Calculated properties

At the DFT (PBEsol) level, PtNiGe2 (Pmn21) (+0.5% biaxial strain in the (001) plane) shows a density of states within about 0.2 eV of the Fermi level of 0.312 states/eV per atom, an energy relative to the unstrained cell of 0.375 meV/atom and a mean in-plane stress, positive in tension of 1.044 GPa.
As measured, PbTe (Fm-3m) has a smallest direct gap of 0.32 eV (rocksalt, 300 K). According to DFT (PBE), B1 PbTe has a computed smallest direct gap of 0.707 eV.
At the DFT (PBEsol) level, InAl2P3 (P3m1) (+1% uniaxial strain along [1-100]) shows a computed band gap of 1.2 eV.
At the r2SCAN meta-GGA level, β-quartz SiO2 (-2% isotropic strain within the (11-20) plane) shows a strain normal to the (11-20) plane of 2.097 %.
According to AM05, TaNbCN (P3m1) (uniaxial [0001] strain of +1.2%) has a density of states within about 0.2 eV of the Fermi level of 0.531 states/eV per atom and a mean Fermi velocity of 3.694 10⁵ m/s.
At the DFT (PBEsol) level, the cadmium copper oxide CdCu2O3 (I-4m2) shows a density of states within about 0.2 eV of the Fermi level of 0.519 states/eV per atom, a spin polarisation near the Fermi level of -37.46 % and a largest spin moment on one atom of 0.562 μB.
According to vdW-DF2, W5Mo2 intermetallic (Fmmm) (uniaxial [010] strain of +3.6%) has a density of states within about 0.2 eV of the Fermi level of 0.566 states/eV per atom.
At the DFT (PBE) level, ThCr2Si2-type LaPd2As2 (-1% isotropic strain within the (001) plane) shows a lowest optical phonon at the zone centre (negative if imaginary) of 50.04 cm⁻¹.
At the DFT (PBE) level, YCoAl9 intermetallic (P63/mmc) shows a formation energy of -0.3 eV per atom.
According to DFT (PBE), the magnesium titanium oxide Mg2Ti3O8 (P63mc) has a formation energy of -3.0 eV per atom.
At the DFT (PBEsol) level, Cu4Cl3Br (P4/mmm) shows a formation energy of 0.0 eV per atom.
At the DFT (PBE) level, ordered Ba0.5Sr0.5ZrO3 (P4/mmm) shows a volume of 15 Å³ per atom.
When unstrained Pt3Ga (γ', AuCu3 type, Pm-3m) is measured, a = 3.892 Å. At the DFT (PBEsol) level, L12 Pt3Ga (uniaxial [111] strain of -1.5%) shows a lattice constant a of 3.883 Å, a density of 18.59 g/cm³, a mean distance to the nearest neighbour of 2.727 Å, a shortest distance from Ga to its first shell of neighbours of 2.727 Å, a longest distance from Ga to its first shell of neighbours of 2.764 Å and a mean transverse strain of 0.484 %.
At the r2SCAN meta-GGA level, the lead yttrium bismuth oxide Pb2YBiO6 (P4/mmm) (at the lattice parameters of Pb2ScBiO6) shows a computed band gap of 0.2 eV.
At the DFT-LDA level, MnCoPdNi intermetallic (Pmmm) (+0.5% isotropic strain within the (001) plane) shows a computed band gap of 0.0 eV.
At the SevenNet-0+D3(BJ) (machine-learned potential) level, ordered Hf0.5Ti0.5S2 (P2/m) (P = 4 GPa) shows a volume of 18 Å³ per atom.
According to SCAN, rodolicoite (FePO4) (-1.5% isotropic strain within the (11-20) plane) (remark: not the ground state) has a computed band gap of 2.1 eV.
At the DFT (PBE) level, Mg3SeTe2 (P3m1) shows an elastic constant C13 of 24.26 GPa, an elastic constant C33 of 63.67 GPa, an elastic constant C44 of 11.53 GPa, a Poisson's ratio (Hill average) of 0.337, a longitudinal speed of sound in a polycrystal of 3.937 km/s and a transverse speed of sound in a polycrystal of 1.952 km/s.
At the DFT (PBEsol) level, ordered Si0.5Ge2.5N4 (Pm) (-3% isotropic strain within the (001) plane) shows a mean electron effective mass of 0.31 electron masses.
According to DFT-LDA, D023 ZrAl3 (I4/mmm) (P = 10 GPa) has a density of states within about 0.2 eV of the Fermi level of 0.245 states/eV per atom.
According to DFT (PBEsol), VO2(B) (C2/m) has a net magnetic moment of 0.3 μB per atom.
As measured, AlAs (F-43m) has an electron mass of 0.71 m_e (zinc blende, density-of-states). According to PBE+D3(BJ), zinc-blende AlAs (F-43m) has a mean electron effective mass of 0.42 electron masses.
At the DFT (PBEsol) level, the titanium tungsten oxide TiWO5 (Pm) (remark: doubtful: it relaxed to a cell whose proportions differ from the given one's by over 8%) shows a density of states within about 0.2 eV of the Fermi level of 0.108 states/eV per atom.
In the lab, Fe3Al (Fm-3m) shows a saturation moment per atom of 1.3 μB. At the PW91 level, D03-ordered Fe3Al shows a net magnetic moment of 1.5 μB per atom.